Simulation summary

compound; system; theory; remark; result
hydroxylated rutile SnO₂(110) with 4.7 terminal OH and 4.7 bridging OH per nm²; reaction O-H* + Sn(OMe)4 → O-Sn(OMe)3* + MeOH (first ligand exchange), 1.29 nm² cell; HSE06-D3(BJ)//r2SCAN+rVV10; "not checked against measurements; sensitive to the slab's thickness"; E(separated products, best site found) − E(separated reactants) -1.26 eV
bond-breaking step that turns adsorbed SiFI into adsorbed SiI plus fluorine adatom on Co/Si-terminated CoSi₂(110); -; r2SCAN+rVV10//rev-vdW-DF2; not checked against measurements; reaction energy at infinite separation of the adsorbed species -0.25 eV